* Ba5TeS4 (space group R-3m), compare: mixture: PBEsol against the same mixture relaxed again ΔE vs. competing-phase mixture (PBEsol) 17 meV/atom
* ordered Cs$_{0.5}$Rb$_{0.5}$Au (space group R$\bar{3}$m, #166), compare: mixture: PBEsol against the same mixture relaxed again ΔE vs. competing-phase mixture (PBEsol) 99 meV/atom
* Sc$_{2}$Ir$_{5}$AlB$_{2}$ (space group P4/mbm, #127), compare: mixture: PBEsol against the same mixture relaxed again ΔE vs. competing-phase mixture (PBEsol) -83 meV/atom
* CoPd$_{3}$Ge$_{2}$ (space group P$\bar{6}$2m, #189), compare: mixture: PBEsol against the same mixture relaxed again ΔE vs. competing-phase mixture (PBEsol) 59 meV/atom
* Re$_{4}$OsC (space group Pmm2, #25), compare: mixture: PBEsol against the same mixture relaxed again ΔE vs. competing-phase mixture (PBEsol) 23 meV/atom
* Y$_{2}$PtAs$_{2}$ (space group P6$_{3}$mc, #186), compare: mixture: PBEsol against the same mixture relaxed again ΔE vs. competing-phase mixture (PBEsol) 28 meV/atom
* B$_{5}$C$_{2}$N$_{5}$ (space group P3m1, #156), compare: mixture: PBEsol against the same mixture relaxed again ΔE vs. competing-phase mixture (PBEsol) 49 meV/atom
* CuAuGa$_{2}$Al$_{2}$ (space group P4mm, #99), compare: mixture: PBEsol against the same mixture relaxed again ΔE vs. competing-phase mixture (PBEsol) 35 meV/atom
* Y2BiSe (space group P63/mmc), compare: mixture: PBEsol against the same mixture relaxed again ΔE vs. competing-phase mixture (PBEsol) 29 meV/atom
* MoB$_{2}$O$_{6}$ (space group P1, #1), compare: mixture: PBEsol against the same mixture relaxed again ΔE vs. competing-phase mixture (PBEsol) 39 meV/atom
* LuReN$_{3}$ (space group Pnma, #62), compare: mixture: PBEsol against the same mixture relaxed again ΔE vs. competing-phase mixture (PBEsol) -5 meV/atom
* Ba$_{3}$NiPd$_{5}$ (space group P$\bar{3}$m1, #164), compare: mixture: PBEsol against the same mixture relaxed again ΔE vs. competing-phase mixture (PBEsol) 23 meV/atom
* Ce2Fe6Be11 (space group R-3m), compare: mixture: PBEsol against the same mixture relaxed again ΔE vs. competing-phase mixture (PBEsol) 144 meV/atom